Calculated properties

Si self-diffusion along the Σ9 (221)[1-10] symmetric tilt grain boundary in diamond-cubic Si, in the 0 charge state by r²SCAN (remark: not checked against measurements; not relaxed in its magnetic state) → formation energy of the Si vacancy 3.45 eV